Computed values

We ran r²SCAN+SOC on Rh5V (010) in Cmmm (16.9 Å thick) and found that its work function is 4.68 eV.